Computed values

r²SCAN with hybrid band edges gives amorphous Ti0.5Zr0.5O1.71N0.19 on 4H-SiC (remark: a learned potential made the glass; this method failed a lab check: barrier for electrons) a conduction band offset (CBO, the insulator minus the semiconductor) of -0.494 eV.